Within PBEsol on r²SCAN geometries, La on Ti's site (0.3 Å outside the electrode's outer plane that the polarization points towards; nearest its centre are La at 0.0 Å, N at 2.4 Å and O at 2.4 Å) in a stack of orthorhombic Hf0.5Zr0.5O2 between TiN(111) electrodes with 5.6 more O per nm² (remark: atoms' shifts narrowly missed their lab check; one small model of the interface; the oxide has a head-to-head domain wall) is found to have an initial-state N 1s binding-energy shift caused by the defect (one atom 2.4 Å from the defect's centre, the 3rd highest in value of 3 sorts there) of -0.51 eV, an initial-state N 1s binding-energy shift caused by the defect (one atom 2.4 Å from the defect's centre, the 2nd highest in value of 3 sorts there) of -0.42 eV, an initial-state N 1s binding-energy shift caused by the defect (one atom 2.4 Å from the defect's centre, the highest in value of 3 sorts there) of -0.34 eV, an initial-state O 1s binding-energy shift caused by the defect (one atom 2.4 Å from the defect's centre, the lower in value of 2 sorts there) of -0.46 eV, an initial-state O 1s binding-energy shift caused by the defect (mean over 2 atoms 2.4 Å from the defect's centre, the higher in value of 2 sorts there) of -0.31 eV and an initial-state Ti 2p binding-energy shift caused by the defect (one atom 3.1 Å from the defect's centre, the 3rd highest in value of 3 sorts there) of -0.20 eV.